First-principles data

At the rev-vdW-DF2//r²SCAN+rVV10 level, the reaction Al* + 3 F* + 2 SiCl4(g) → Al vacancy + AlFCl2(g) + 2 SiFCl3(g) at a top Al atom (originally bonded to 5 F) on α-AlF3(01-12) at its fivefold site (1.92 nm² cell) (remark: r2SCAN+rVV10 missed its lab check on which materials etch) shows an energy of the overall reaction per atom removed of 4.28 eV.